First-principles data

FeSi-type CoSi, +0.8% (111) biaxial strain by GGA-PBEsol → lattice constant a 4.401 Å, density 6.780 g/cm³, mean distance to the nearest neighbour 2.304 Å, shortest distance from Si to its first shell of neighbours 2.287 Å, longest distance from Si to its first shell of neighbours 2.740 Å, strain normal to the (111) plane -0.579 % [expt.: unstrained CoSi (B20, P213): density = 6.5 g/cm³; unstrained CoSi (FeSi type (B20), P213): a = 4.443 Å]
LaNi4As2 in P4_2/mnm by GGA-PBE → lattice constant a 7.445 Å, lattice constant c 3.801 Å
ordered Hf0.5Zr0.5Cl4 in P2 by PBE+D3(BJ) → lattice constant a 6.191 Å, lattice constant b 7.372 Å, lattice constant c 6.307 Å, density 3.370 g/cm³, mean distance to the nearest neighbour 2.388 Å, β of the conventional cell 108.7 °
TaSbO5 in Cmmm, pressure: 20 GPa by GGA-PBE → lattice constant a 7.488 Å, lattice constant b 8.054 Å, lattice constant c 7.433 Å, density 5.670 g/cm³, mean distance to the nearest neighbour 1.848 Å, shortest distance from Ta to its first shell of neighbours 1.788 Å
ScGa2AlO6 in R3 by GGA-PBE → lattice constant a 5.093 Å, lattice constant c 13.58 Å, density 5.018 g/cm³, mean distance to the nearest neighbour 1.942 Å, shortest distance from Sc to its first shell of neighbours 2.045 Å, longest distance from Sc to its first shell of neighbours 2.204 Å
GaSb by GGA-PBEsol → lattice constant a 6.112 Å, density 5.570 g/cm³, mean distance to the nearest neighbour 2.647 Å [expt.: a = 6.1 Å (300 K), density = 5.619 g/cm³ (single crystal, 293 K)]
Ba3HfTi2O9 in Amm2, -1.2% strain applied along the [001] axis by r²SCAN → lattice constant a 12.09 Å, lattice constant b 5.805 Å, lattice constant c 5.761 Å, density 6.821 g/cm³, mean distance to the nearest neighbour 2.108 Å, shortest distance from Ti to its first shell of neighbours 1.866 Å
Mo4S3Se3Te2 in Pm by PBE+D3(BJ) → lattice constant a 5.668 Å, lattice constant b 3.282 Å, lattice constant c 12.77 Å, density 6.797 g/cm³, mean distance to the nearest neighbour 2.485 Å, β of the conventional cell 90.65 °
TeMoO6 in Pmm2 by GGA-PBE → lattice constant a 3.808 Å, lattice constant b 7.605 Å, lattice constant c 3.888 Å, density 4.713 g/cm³, mean distance to the nearest neighbour 1.865 Å, shortest distance from Te to its first shell of neighbours 1.904 Å
ordered Ge0.25Si0.75 in C2/m by GGA-PBE → lattice constant a 13.00 Å, lattice constant b 3.921 Å, lattice constant c 6.784 Å, density 3.062 g/cm³, mean distance to the nearest neighbour 2.386 Å, β of the conventional cell 100.1 °
SnP3 in R-3m, +4.5% uniaxial strain along [0001] by GGA-PBE → lattice constant a 7.392 Å, lattice constant c 11.26 Å, density 3.958 g/cm³, mean distance to the nearest neighbour 2.349 Å, shortest distance from Sn to its first shell of neighbours 2.707 Å, longest distance from Sn to its first shell of neighbours 3.042 Å [expt.: unstrained SnP3 (R-3m): a = 7.366 Å (XRD), density = 4.1 g/cm³ (273 K)]
rhombohedral BaTiO3, -3% strain applied along the [0001] axis by GGA-PBEsol → lattice constant a 5.675 Å, lattice constant c 6.732 Å, density 6.186 g/cm³, mean distance to the nearest neighbour 2.077 Å, shortest distance from Ba to its first shell of neighbours 2.741 Å, longest distance from Ba to its first shell of neighbours 2.838 Å [expt.: unstrained BaTiO3 (P4mm): density = 5.9 g/cm³ (single crystal, given as specific gravity); unstrained BaTiO3 (rhombohedral, R3m): a = 5.656, c = 6.951 Å (hexagonal axes)]
CoAg in R-3m by GGA-PBEsol → lattice constant a 2.670 Å, lattice constant c 13.32 Å, density 10.10 g/cm³, mean distance to the nearest neighbour 2.670 Å, shortest distance from Ag to its first shell of neighbours 2.670 Å, longest distance from Ag to its first shell of neighbours 2.703 Å
PdTaNbS6, free-standing 2D crystal by GGA-PBEsol → lattice constant a 3.229 Å, lattice constant b 17.99 Å, mean distance to the nearest neighbour 2.393 Å, height between the outermost atoms 3.661 Å, shortest distance from Nb to its first shell of neighbours 2.462 Å, longest distance from Nb to its first shell of neighbours 2.590 Å
PtNi3GeSi3 in Pm, +2% strain applied along the [100] axis by GGA-PBEsol → lattice constant a 5.337 Å, lattice constant b 3.408 Å, lattice constant c 5.714 Å, density 8.435 g/cm³, mean distance to the nearest neighbour 2.322 Å, shortest distance from Ni to its first shell of neighbours 2.242 Å
Al2PAs in R3m, at 1.5 GPa by GGA-PBEsol → lattice constant a 3.918 Å, lattice constant c 19.20 Å, density 3.121 g/cm³, mean distance to the nearest neighbour 2.379 Å, shortest distance from P to its first shell of neighbours 2.357 Å, longest distance from P to its first shell of neighbours 2.381 Å
cubic CaTiO3 in Pm-3m, pressure: 2.5 GPa by GGA-PBEsol → lattice constant a 3.822 Å, density 4.044 g/cm³, mean distance to the nearest neighbour 2.069 Å [expt.: CaTiO3 (E2_1 (perovskite type), Pm-3m) at ambient pressure: a = 3.81 Å (listed as cubic, diffraction); CaTiO3 (Pnma) at ambient pressure: density = 3.98 g/cm³ (298 K)]
HfSi3C4 in P3m1, pressure: 1.5 GPa by GGA-PBE → lattice constant a 3.202 Å, lattice constant c 10.63 Å, density 5.466 g/cm³, mean distance to the nearest neighbour 1.925 Å, shortest distance from C to its first shell of neighbours 1.857 Å, longest distance from C to its first shell of neighbours 2.072 Å
Nb4Ni3Zn5 in P6_3/mmc by GGA-PBE → lattice constant a 4.960 Å, lattice constant c 16.16 Å
cristobalite-type BPO4, -3% (001) biaxial strain by GGA-PBE → lattice constant a 4.306 Å, lattice constant c 6.824 Å, density 2.776 g/cm³, mean distance to the nearest neighbour 1.483 Å, shortest distance from O to its first shell of neighbours 1.471 Å, longest distance from O to its first shell of neighbours 1.542 Å [expt.: BPO4 (tetragonal, I-4): density = 2.804 g/cm³ (X-ray density, grown by chemical transport); unstrained BPO4 (tetragonal, I-4): a = 4.342, c = 6.645 Å]
Ir, +1.5% (111) biaxial strain by GGA-PBE → lattice constant a 3.899 Å, density 21.54 g/cm³, mean distance to the nearest neighbour 2.736 Å, shortest distance from Ir to its first shell of neighbours 2.736 Å, longest distance from Ir to its first shell of neighbours 2.778 Å, strain normal to the (111) plane -0.781 % [expt.: unstrained Ir (Fm-3m): density = 22.4 g/cm³ (from specific gravity); unstrained Ir (fcc, Fm-3m): a = 3.831 Å]
PtNi3Si4 in R3 by GGA-PBE → lattice constant a 6.561 Å, lattice constant c 8.001 Å, density 8.075 g/cm³, mean distance to the nearest neighbour 2.385 Å
Y2InGa3N6 in P31m, -2% (0001) biaxial strain by GGA-PBEsol → lattice constant a 5.826 Å, lattice constant c 5.644 Å, density 5.864 g/cm³, mean distance to the nearest neighbour 1.999 Å, shortest distance from Ga to its first shell of neighbours 1.917 Å, longest distance from Ga to its first shell of neighbours 2.038 Å
IrWO5 in Amm2, -0.8% biaxial strain in the (001) plane by GGA-PBE → lattice constant a 3.768 Å, lattice constant b 3.930 Å, lattice constant c 12.52 Å, density 8.169 g/cm³, mean distance to the nearest neighbour 1.897 Å, shortest distance from W to its first shell of neighbours 1.804 Å